{"compound": "4H-SiC", "space_group": "P63mc", "system": "interstitial Ir, 4H polytype, charge 0, spin 1/2, about C1 symmetry, nucleus: C with 4 Si at 1.88 to 1.90 Å, 3.01 Å from the atom with the most spin", "method": "r²SCAN on HSE06 geometries", "remark": "in a test radical the isotropic part was over 25% off the all-electron value", "A_iso(¹³C) [MHz]": 24.0, "axial component b of the carbon-13 hyperfine tensor (A∥ = a + 2b) [MHz]": 2.77}
{"compound": "C", "space_group": "Fd-3m", "system": "O on C's site next to Sn on C's site, charge +1, spin 1/2, about Cs symmetry, nucleus: C with 4 C at 1.51 to 1.56 Å, 1.51 Å from the atom with the most spin", "method": "PBEsol on HSE06 geometries", "A_iso(¹³C) [MHz]": -11.9, "axial component b of the carbon-13 hyperfine tensor (A∥ = a + 2b) [MHz]": -0.94, "spin density integrated over the atom's Voronoi cell [electrons]": -0.001}